Simulation summary

With r²SCAN, we obtain for Ba2IrN6 (space group #225) a density of states within about 0.2 eV of the Fermi level of 1.231 states/eV per atom.